Calculated properties

According to HSE06, the Ba$_{Ga}$ defect in gallium antimonide (remark: not checked against measurements) has a most positive thermodynamically stable charge state of 1 e and a lowest thermodynamically stable charge state of -1 e.
According to PBEsol on HSE06 geometries, Sn on As's site in zinc-blende GaAs in F-43m (charge 0, spin 1/2, about C1 symmetry, nucleus: As with 4 Ga at 2.43 to 2.46 Å, 4.09 Å from the atom with the most spin) (remark: probably depends on the cell's size; sensitive to the k-mesh) has a quadrupole coupling constant e²qQ/h of ⁷⁵As of 8.00 MHz and an atomic spin population (Voronoi partitioning) of 0.022 electrons.
At the PBEsol ΔSCF on r2SCAN+rVV10 geometries level, a surface Hf atom (bonded to 6 O and H; 1.9 Å below the adsorbate-free surface's top heavy atom) beside intact adsorbed SiH3Cl on HfO$_2$($\bar{1}$11) (monoclinic, hydroxylated, 2.3 terminal OH nm⁻² + 2.3 bridging OH nm⁻²) (surface coverage 0.76 nm⁻²) (remark: its lab check passed, but had no case like this; partly dissociated, with a bond stretched by over 18%; its calibration, in a metal, may not carry over; at best metastable, as a reacted form is lower; less sure for a transition metal in a compound) shows a Hf 4f7/2 binding energy (referenced to the vacuum level of the adsorbate-free surface, calibrated to one measured line) of 21.02 eV.
According to ωB97X-D3(BJ), gaseous WF5(NiPr2) (name: (diisopropylamido)pentafluorotungsten) has a shortest center-to-ligand W-F distance of 1.854 Å, a longest W–F distance from the central atom to a ligand of 1.884 Å, an interatomic distance d(W-N) of 1.910 Å, a min ∠F-W-F of 86 °, a largest F–W–F bond angle of 176 ° and a minimum F-W-N angle of 90 °.
At the G0W0@ωB97X-D3(BJ)//ωB97X-D3(BJ) level, gaseous SiFCl2 (name: dichlorofluorosilyl radical) (remark: not checked against measurements) shows an electron binding energy of occupied level 1, numbered downward from the highest with degenerate levels taken together of 9.8 eV, an electron binding energy of occupied level 2, numbered downward from the highest with degenerate levels taken together of 12.4 eV, an electron binding energy of occupied level 3, numbered downward from the highest with degenerate levels taken together of 12.7 eV, an electron binding energy of occupied level 4, numbered downward from the highest with degenerate levels taken together of 13.2 eV, an electron binding energy of occupied level 5, numbered downward from the highest with degenerate levels taken together of 13.4 eV and an electron binding energy of occupied level 6, numbered downward from the highest with degenerate levels taken together of 13.7 eV.
At the r2SCAN-D4/SMD//B3LYP-D4 level, hydrolysis of the Si–O bond in the SiO$_2$ cluster model Si(OH)$_2$F-OSiH$_3$ by H2O in aqueous solution (A-type (associative) path, +1 explicit H2O, neat water) (remark: this method missed its lab check) shows a Gibbs free energy of association of the separated reactants into the reactant complex at 25 °C of 2.5 kJ mol⁻¹, a Gibbs free energy of the first transition state (Si-O bond formation) relative to the separated reactants at 25 °C of 37.2 kJ mol⁻¹, a ΔG(INT1, adduct) at 25 °C relative to separated reactants of 33.0 kJ mol⁻¹, a Gibbs free energy of TS2 (2 H transfers) relative to the separated reactants at 25 °C of 69.3 kJ mol⁻¹ and a G(product complex) − G(separated reactants) at 25 °C of 19.4 kJ mol⁻¹.
According to HSE06 on r2SCAN geometries, germanium-doped diamond (Fd-3m, 0.781% of C sites substituted, 1.4×10²¹ cm⁻³) (periodic dopants in the neutral charge state, lattice vectors of the r2SCAN-relaxed undoped host, spin-orbit effects omitted) (remark: not checked against measurements) has a number of free carriers each dopant contributes to the host bands of 0.00, a calculated bandgap of the undoped material of 5.295 eV and a calculated bandgap from the top of the filled bands to the bottom of the empty bands in the doped cell, on the sampled k-mesh of 5.137 eV.
According to PBEsol, the band of the skeletal bend at CH bonded to two C (mixed with the skeletal bend at C bonded to two C and Si; the 4th highest in wavenumber of 4 such; one mode per cell) at the reacting site after the step O-H* + SiPh(OMe)3 → O-SiPh(OMe)2* + MeOH on hydroxylated α-Al2O3(0001), with 15.3 bridging OH per nm² (1.4 nm² cell) (remark: not checked against measurements; the product may have lower forms; rough, from few k-points) has an in-plane IR intensity per cell (x + y) of 0.2 km/mol.
At the B3LYP-D4/C-PCM level, the second transition state in the aqueous cleavage of the Si-O bond of Si(OSiH3)2(SiH3)-OSiH3 (a cluster model of silicon's native oxide) by H3PO4 (3 further explicit waters, etchant at 1 mol/L, associative path; at this point: Si-O breaks and H transfer) shows an internuclear distance of the scissile Si–O bond to the leaving group of 1.863 Å and an imag. freq. (abs. value) of 514 cm-1.
According to r2SCAN, an In atom (neighbours O at 2.06, 2.08, 2.10, 2.15 and 2.26 Å; nearest metal Zn at 3.05 Å; 2.67 Å from the defect) at interstitial H (charge +1; as a hydroxyl; nearest metals Zn at 2.5 Å, In at 2.6 Å, In at 2.7 Å, Zn at 2.9 Å and In at 3.1 Å) in amorphous In-Ga-Zn oxide (In:Ga:Zn = 2:1:2) (remark: not checked against measurements; a learned potential made the glass; without the cell's charged background, about 0.2 eV higher per unit of positive charge; with the core hole its sign may differ) has an initial-state In 1s core-level shift (CLS) from the mean In binding energy in the defect-free film of 0.08 eV and an In 1s binding energy shift without final-state effects, relative to the same atom in the absence of the defect of 0.20 eV.
According to r2SCAN+rVV10, the reaction HCl(g) → Cl(surface) + 1/2 H2(g) on 4H-SiC(11$\bar{2}$0) with 3.7 Cl per nm² adsorbed onto the initially bare surface (1.07 nm² slab cell) (remark: this method missed its lab check on metals) has a cumulative average reaction energy up to this coverage, starting from zero of -1.49 eV.
At the HSE06 level, a Ga atom (bonded to 4 N at 1.93 to 1.95 Å; 3.0 Å from the defect's centre; 3.3 Å into the Al0.25Ga0.75N from the interface at the metal face (0001) of Al0.25Ga0.75N) at interstitial H (charge +1; 1.4 Å into the Al0.25Ga0.75N from the interface at the metal face (0001) of Al0.25Ga0.75N) in a stack of Si$_3$N$_4$/Al$_{0.25}$Ga$_{0.75}$N (polar faces) (remark: one small model of the interface) shows an IAO-derived net atomic charge q(Ga) in the ground state of 0.85 e.